According to transition-state theory on r²SCAN+rVV10, the reaction [C2H3O2]* + Ru(EtCp)(NC4H4) → EtCp* + [C2H3O2]Ru(NC4H4) (Ru(EtCp)(NC4H4) = (ethylcyclopentadienyl)(pyrrolyl)ruthenium) at a full inhibitor layer of acetic acid (bound by AcOH + OH* → C2H3O2* + H2O; 0.7 per nm²) on SiOCH model surface of methylated a-SiO2 (2.8 Si-CH3/nm², 1.4 OH/nm²) (1.45 nm² supercell, gas pressure 10 Pa) (remark: not checked against measurements; a higher saddle may lie on the way; from a constrained structure, not a true saddle; one patch of a glass that a learned potential made; the constraint may raise the top; the slab may have a lower form; with estimated vibrations) has a log10 of the prefactor of the reaction from the adsorbed state in s⁻¹ (250 °C) of 11.8 and a log10 of the rate constant of the reaction from the adsorbed state in s⁻¹ (250 °C) of -24.6.